Computed values

r2SCAN+rVV10 predicts that the reaction N-H* + GeMe4 → N-GeMe3* + CH4 (first ligand exchange) on β-Si<sub>3</sub>N<sub>4</sub>(0001) (NH<sub>2</sub>: 6.0/nm², NH: 6.0/nm²) (simulation cell of area 1.50 nm²) has a vibrational zero-point contribution to the energy barrier from the adsorbed state of -0.10 eV, a ΔZPE (separated reactants → transition state) of -0.10 eV, a ZPE(adsorbed pre-reaction complex) − ZPE(separated reactants) of 0.00 eV and a zero-point energy correction to the reaction energy (separated reactants to separated products) of -0.06 eV. hybrid DFT (HSE06) gives Er on Li's site in ferroelectric LiNbO3 [R3c] an emission bandwidth at 300 K for hole capture by a center of charge +1 of 0.44 eV. LAK with a full core hole on r2SCAN geometries predicts that an O atom (neighbours Ga at 1.86 Å (which has 4 O), Ga at 1.92 Å (5 O), In at 2.12 Å (5 O); 3.59 Å from the defect) at an O vacancy (charge 0; the missing O was bonded to 1 In and 2 Ga; nearest metals Ga at 1.5 Å, In at 1.8 Å, Ga at 2.3 Å, Ga at 3.2 Å and Ga at 3.4 Å) in amorphous InGaO_x (In/Ga = 1/5) (broadened by 1 eV, energy scale aligned to the experimental peak of ZnO) (remark: not checked against measurements; a learned potential made the glass) has an O K-edge σ<sub>abs</sub> at peak 1 of 3 of 0.90 Mb, a σ<sub>abs</sub> at O K-edge peak 2 of 3 of 0.93 Mb and an O K-edge XANES peak cross-section (peak 3 of 3) of 0.44 Mb. harmonic transition-state theory on optB88-vdW//rev-vdW-DF2 gives the reaction Zr(cyclo[CCHCHCHCH])(Cp)* → Zr(Cp)* + cyclo[CCHCHCHCH]* on Al-terminated D023-ZrAl3(110) (remark: the same calculation in rev-vdW-DF2 missed its lab check on barriers; an adsorbate's ring lies on the surface, and has nearly left its metal) a log10 of the rate constant of the forward reaction in s⁻¹ at 200 °C of 3.7, a log10 of the rate constant of the forward reaction in s⁻¹ at 300 °C of 5.4 and a log10 of the rate constant of the forward reaction in s⁻¹ at 400 °C of 6.6. HISS predicts that a Ga vacancy near the interface between SiO<sub>2</sub> and GaN(1-100) (6.2 Å into the GaN from interface 2, site bonded to 4 N) (remark: one site in one model; the same calculation in HSE06 missed its lab check) has an effective Hubbard correlation energy U of the defect at charge -1 of 0.77 eV and an effective Hubbard correlation energy U of the defect at charge -2 of 0.47 eV. DFT (r2SCAN) predicts that a Zn atom (neighbours O at 1.93, 1.94, 2.21 and 2.34 Å; H at 1.75 Å; nearest metal Ga at 2.85 Å; 1.75 Å from the defect) at an O vacancy holding two H (charge +1; as H2; the missing O was bonded to 2 Ga and 2 Zn; nearest metals Ga at 2.2 Å, Ga at 2.3 Å, Zn at 2.3 Å, Zn at 2.4 Å and Zn at 3.4 Å) in amorphous GaZnO_x (Ga/Zn = 2/1) (remark: not checked against measurements; a learned potential made the glass; the isotropic part lacks core polarization; this form is never the stable one in HSE06) has a ⁶⁷Zn isotropic hf coupling of 186 MHz, a smallest-magnitude principal value of the ⁶⁷Zn hyperfine tensor of 177 MHz, a principal value of A(⁶⁷Zn) with the second-largest magnitude of 182 MHz and a ⁶⁷Zn hyperfine coupling A<sub>zz</sub> (largest-magnitude principal value) of 200 MHz. DFT-PBEsol predicts that polar orthorhombic (Pca21) HfO2 with Y on 12.5% of the cation sites and compensating vacancies on 3.12% of the O sites (clamped to the polar phase's (111) plane at 0% biaxial strain, in its own lowest orientation, one quasi-random Hf28Y4O62 cell) (remark: not checked against measurements) has an energy relative to the polar orthorhombic Pca2_1 film of 0.0 meV per formula unit. RPBE on rescaled r2SCAN geometries gives a freestanding 1.12 nm (110) film of hafnium nitride (HfN) [Fm-3m, cubic] (7-layer slab) (remark: this method missed its lab check on elements' work functions) a Φ of 3.68 eV. hybrid DFT (HSE06) predicts that the S-S pair (SSi–SSi) in c-silicon (energetically preferred configuration in each charge state) has a minimum eigenvalue of the elastic dipole tensor P(q = +1), electron chemical potential at the VBM (positive for a defect that expands the host) of -4.8 eV, a P<sub>2</sub> (principal elastic dipole components ordered P<sub>1</sub> ≤ P<sub>2</sub> ≤ P<sub>3</sub>, positive = expansive), q = +1, E<sub>F</sub> = E<sub>VBM</sub> of -4.8 eV and a most positive principal value of the elastic dipole tensor for charge state +1, Fermi level pinned at the VBM (positive for an expansive defect) of 8.7 eV. PBE0-D4//rev-vdW-DF2 gives solid Ti(C15H39N4Si3)(NHtBu) (C15H39N4Si3 has SMILES C[Si](C)(C)[N-]CCN(CC[N-][Si](C)(C)C)CC[N-][Si](C)(C)C) (molecular crystal, space group Cc, 2 formula units per primitive cell, hypothetical packing copied from the Zr analogue, an ordered model of a disordered crystal) (remark: the same calculation in rev-vdW-DF2 missed its lab check on differences between like compounds; melting and decomposition are ignored; this method overstates metal-organics' vapor pressures, on average over tenfold) a log10 of the 25 °C saturation vapor pressure in Pa of -2.4, a log10 of the 150 °C saturation vapor pressure in Pa of 3.4, a log10 of the 200 °C saturation vapor pressure in Pa of 4.9, a log10 of the 250 °C saturation vapor pressure in Pa of 6.0 and a T<sub>sub</sub> at a vapor pressure of 1 Torr of 386 K. PBEsol ΔSCF on r2SCAN+rVV10 geometries gives a C atom (bonded to H and 2 C; C-C 1.38 to 1.45 Å) of intact adsorbed Pt(MeCp)Me3 on InGaZnO<sub>4</sub> (amorphous, 6.9 surface OH per nm²) (coverage 0.86 × 10¹⁴ cm⁻²) (remark: its lab check passed, but had no case like this; one small patch, and a learned potential made the glass; the surface is metastable, as it has a lower form; partly dissociated, with a bond stretched by over 18%; a bond of the surface opens) an E<sub>B</sub>(C 1s) (adsorbate-free surface E<sub>vac</sub> = 0, calibrated to one experimental line) of 288.70 eV. RPBE predicts that a stepped Ir(100) surface with a single Au adatom at a close-packed step (remark: the same calculation in r2SCAN+rVV10 missed its lab check on barriers) has an E<sub>a</sub> for hopping on the upper terrace of 0.452 eV, a barrier to adatom hopping along the ascending step edge, on the lower terrace side of 0.320 eV, an energy barrier for an adatom at the upper step edge to hop down to the lower terrace of 0.540 eV and a step-edge (Ehrlich–Schwoebel) barrier for interlayer hopping, descent saddle minus terrace saddle of 0.027 eV. hybrid DFT (HSE06) gives C on O's site next to Sc on Hf's site in monoclinic HfO2 [P21/c] (charge 0, spin 1/2, on the O site with 3 Hf at a mean 2.08 Å, about C1 symmetry) a net unpaired spin on all carbon atoms combined of 0.65 electrons, a net unpaired spin on all hafnium atoms combined of 0.10 electrons, a net unpaired spin on all oxygen atoms combined of 0.24 electrons and a net unpaired spin on all scandium atoms combined of 0.01 electrons. BEEF-vdW + harmonic transition-state theory on rescaled rev-vdW-DF2 geometries and vibrations predicts that O migration toward the interior of Ti<sub>5</sub>Si<sub>3</sub> at its Si/Ti-terminated (0001) facet (2.1 O atoms/nm², from the lowest-energy site within 2.15 Å below the surface to the lowest-energy site at a depth of 2.15–4.3 Å) (remark: not checked against measurements) has a log₁₀(k/s⁻¹) at 200 °C of -14.8, a log₁₀(k/s⁻¹) at 300 °C of -9.9 and a log₁₀(k/s⁻¹) at 400 °C of -6.6. BEEF-vdW on rescaled rev-vdW-DF2 geometries gives Zr at one Ti site 2.2 Å deep in the TiN(100) slab (remark: the same calculation in rev-vdW-DF2 missed its lab check on pure metals) an E<sub>sub</sub> (Zr replacing Ti, solid Zr and Ti as references) of 0.67 eV and an impurity segregation energy, E(this site) − E(same site type 4.2 Å deep) of 0.20 eV. r2SCAN on r2SCAN+rVV10 geometries predicts that a C atom (bonded to 3 H and C; C-C 1.52 Å) of intact adsorbed Hf(OEt)4 on bare Mo(110) surface (coverage 0.65 × 10¹⁴ cm⁻²) has a net Bader charge of the carbon atom in the ground state of 0.05 e. HSE06 on r2SCAN geometries predicts that an O atom (bonded to 1 In and 2 Ga at 1.84 to 2.14 Å) in a-InGaZnO (In:Ga:Zn = 2:3:1) (melt-quench model no. 8, without defects) (remark: such values missed their lab check; a learned potential made the glass) has a ¹⁷O C_Q of 5.66 MHz. hybrid DFT (HSE06) gives the Li-Zn pair (LiAl–ZnAl) in w-aluminum nitride (energetically preferred configuration in each charge state) (remark: not checked against measurements) a hydrostatic strain-induced shift in formation energy for charge state q = -1 at ΔV/V = -1.5%, with E<sub>F</sub> at the valence band maximum of 158 meV, a hydrostatic strain-induced shift in formation energy for charge state q = -1 at ΔV/V = +1.5%, with E<sub>F</sub> at the valence band maximum of -166 meV, a strain-induced shift in formation energy under -2% in-plane biaxial strain on (001), q = -1, E<sub>F</sub> = E<sub>VBM</sub> of 524 meV, a strain-induced shift in formation energy under +2% in-plane biaxial strain on (001), q = -1, E<sub>F</sub> = E<sub>VBM</sub> of -625 meV, a formation enthalpy change of the defect in charge state -1 with uniaxial loading along [100] to -1% strain, preferred orientation, Fermi energy at the valence-band edge of 89 meV and a formation enthalpy change of the defect in charge state -1 with uniaxial loading along [100] to +1% strain, preferred orientation, Fermi energy at the valence-band edge of -129 meV. hybrid DFT (HSE06) gives Mo_N in free-standing monolayer h-BN (remark: such values missed their lab check) a (+1/0) CTL above the VBM of 0.94 eV, an ε(+1/0) vs. vacuum of -5.62 eV, a (0/−1) CTL above the VBM of 4.42 eV and an ε(0/-1) vs. vacuum of -2.14 eV. B3LYP-D4/C-PCM gives the second transition state in the aqueous cleavage of the Ge-Si bond of GeH2(SiH3)-SiH3 (a cluster model of SiGe) by OH⁻ (6 further explicit waters, etchant at 1 mol/L, direct path with no adduct; at this point: H transfer) a distance between the central Ge and the leaving Si of 4.191 angstrom and a magnitude of the imaginary frequency ν‡ of 1300 cm-1. HISS gives a near-interface O vacancy with incorporated NH in model 2 of the a-SiO<sub>2</sub>/a-InGaZnO<sub>4</sub> stack (within non-crystalline InGaZnO<sub>4</sub>, 0.5 Å from interface no. 1) (remark: one site in one model; includes a wider rearrangement of the stack; a lower structure may be missing; the passivant doesn't stay bonded at the defect; an unsure charge correction; not checked against measurements) a binding energy relative to an isolated NH radical (positive if bound) with the Fermi level at the valence band maximum of amorphous InGaZnO<sub>4</sub> of 8.86 eV. BEEF-vdW on rev-vdW-DF2 geometries predicts that an ordered monolayer of the amine C12H27N (R-NH2 → RNH2*, R = dodecyl) on bare CoSi2(111), ending in a Si-Co-Si trilayer (areal density 5.47 nm⁻², 2-molecule supercell) (remark: not checked against measurements; not every molecule is bonded to the surface) has a ΔE<sub>rxn</sub> per molecule (vs uncoated surface + gas, negative if favourable) of 0.04 eV. DFT-PBEsol gives N diffusion along the coincidence interface of Mo(110) with bcc Ta(110) (matched at 9:8 surface cells, rotated by 19.5°, Ta strained by 1.1% and 1.1%) (remark: the same calculation in r2SCAN missed its lab check; an idealized interface; metastable, as the host can rebuild around the defect; the defect probably lies lower away from the interface; an atom of the conductor has entered the other material) a N interstitial migration barrier along [-111] of 1.35 eV and a N interstitial migration barrier along [1-12] of 1.38 eV. B3LYP-D4/C-PCM predicts that the transition state in the aqueous oxidation of the Ge-Si bond of GeH2(SiH3)-SiH3 (a cluster model of SiGe) by H2O2 with HCl (3 further explicit waters, etchant at 1 mol/L, its parts already together, one-step oxidation; at this point: Ge-O forms, Si-O forms, Ge-Si breaks, O-O breaks and 2 H transfers) has a distance between the central Ge and the leaving Si of 2.470 angstrom, a magnitude of the imaginary frequency ν‡ of 441 cm-1, a forming Ge–O bond distance of 2.727 angstrom and an angle θ between the incipient bond and the bond to the leaving group (LG) of 43 deg. DFT (LDA) predicts that a bilayer of α-In2Se3-type In2Te3 (fourfold side down) sliding from AbBcA BaAcB to AbBcA CbBaC stacking (stacking sequence read from the bottom up, capital letters denote anions) (remark: not checked against measurements; rough, as the gap is nearly or fully closed; a layer's own planes slip at some shifts, so it may keep its form only by symmetry; a change to the β form may be easier than sliding) has a sliding barrier (out of AbBcA CbBaC stacking) of 35.92 meV per unit cell, a sliding barrier per area (out of AbBcA CbBaC stacking) of 2.281 meV/Å² and a sliding barrier (out of AbBcA BaAcB stacking) of 28.35 meV per unit cell. DFT (r2SCAN) predicts that Sc at the coincidence interface of Cu(111) with β-Si3N4(0001) (substituting for Cu 0.3 Å from the interface plane, one solute atom per 0.50 nm², matched at 9:1 surface cells, rotated by 0°, Si3N4 strained by -0.3% and -0.3%) (remark: not checked against measurements; an idealized interface, with no sites tried inside the Si3N4) has an E<sub>seg</sub> relative to a substitutional site in bulk Cu (negative if bound) of -0.91 eV. RPBE gives P on Co's site at the basal ⟨a⟩ edge dislocation in Co [P63/mmc] (Burgers vector 1/3⟨11-20⟩, line along ⟨1-100⟩, glide plane (0001), one defect per 8.7 Å of line) (remark: the same calculation in r2SCAN missed its lab check in other metals) an E<sub>b</sub> to the dislocation, positive if attractive of 0.44 eV. r2SCAN+rVV10 predicts that the band of the C-C stretch of CH bonded to two C (mixed with the bend of CH bonded to Al and two C; bend of CH bonded to two C and Ru; the 4th highest in wavenumber of 4 such; one mode per cell) at the reacting site after the step RuCp2 → Ru(C5H5)* + C5H5* on pristine Al(111) (simulation cell of 1.1 nm²) (remark: not checked against measurements; the product may have lower forms) has a per-cell infrared absorption intensity for light polarized normal to the surface of 0.0 km/mol. DFT (r2SCAN) gives Mg incorporated on the Si sublattice where Si-terminated CoSi<sub>2</sub>(111) meets N-terminated WC-type TaN(0001) in a coincidence lattice (solute occupying the most compressed Si site, one per 0.86 nm², surface cells matched 7:12, rotated by 10.9°, TaN strained -2.2% and -2.2%) (remark: not checked against measurements; an idealized interface, with no sites tried inside the TaN; a lower structure may exist; the clean interface may be only metastable) a bulk-to-segregation-site energy difference for the solute, substitutional in bulk CoSi<sub>2</sub> as reference (negative = exothermic segregation) of -1.04 eV. DD-RSH-CAM gives Ti-site Re (ReTi) in rutile titanium dioxide (remark: spin-orbit coupling matters here, and is left out; less sure for a partly filled d or f shell; a charge may not be stable) a (+2/+1) CTL above the VBM of 2.42 eV and a (+2/+1) CTL below the CBM of 1.70 eV. DFT (r2SCAN) gives Cu in an interstitial site at the Al core of the perfect 60° dislocation in aluminum arsenide (AlAs) [F-43m, cubic] (Burgers vector 1/2⟨110⟩, line along ⟨110⟩, glide plane (111), core structure: glide set, with a 5/7 ring and a single period, one defect per 16.1 Å of line) (remark: not checked against measurements) a charge transition level ε(+1/-1) in the bulk, relative to the VBM of 1.80 eV. DFT (r2SCAN) predicts that an interstitial O2 molecule in amorphous In-Zn oxide (In:Zn = 1:2) (remark: a learned potential made the glass; not checked against measurements, and a related check on crystals missed) has a standard deviation of the (0/-2) charge transition level across sites adjacent to voids of 0.20 eV and a standard deviation of the (0/-1) charge transition level across sites adjacent to voids of 0.31 eV.